Computed values

Formula & Space group & Case & Functional & Result & experiment \\
\hline
LuTaO4 & P21212 & - & HSE06 & calculated E$_g$^dir 4.87 eV; density ρ 9.25 g/cm^3; energy relative to the most stable decomposition products 87 meV atom⁻¹ & LuTaO4 (phase not stated): density = 9.75 g/cm³ \\
Cs$_2$CuSbBr$_6$ & Amm2 & - & HSEsol & net magnetic moment μ 0.00 μB per atom & - \\
CsAgZrTe3 & Cmcm & - & r2SCAN+rVV10 & formation energy per atom -0.95 eV per atom & - \\
Y$_2$MgGa$_2$ & P4/mbm & - & r2SCAN & formation energy per atom -0.64 eV per atom & - \\
LiRhTe$_2$ & P$\bar{3}$m1 & - & HSE06 & calculated bandgap energy 0.00 eV & - \\
GdCo$_2$Ni$_4$Si$_4$ & Amm2 & - & r2SCAN & cell volume per atom 12.4 Å3/atom & - \\
KPt$_2$Ga$_3$ & R$\bar{3}$m & - & HSE06+D3 & net magnetic moment μ 0.00 μB per atom & - \\
KTe$_2$Cl & Cmcm & - & optB86b-vdW & formation energy per atom -0.97 eV per atom & - \\
Lu$_2$ScAu$_2$ & P4/mbm & - & LDA & density ρ 12.27 g/cm^3; N(E$_F$) 1.29 per eV per atom & - \\
CsCaCl$_3$ & R$\bar{3}$c & - & GW (G0W0 from r2SCAN) & calculated bandgap energy 8.56 eV & - \\
VBeB2 & Cmcm & - & r2SCAN & calculated bandgap energy 0.00 eV & - \\
ordered W$_{0.5}$Mo$_{0.5}$Te$_2$ & Pmma & compare: mixture & PBEsol & volume V from the PBE functional revised for solids (PBEsol) 24.77 Å3/atom; PBEsol formation energy -0.189 eV per atom & - \\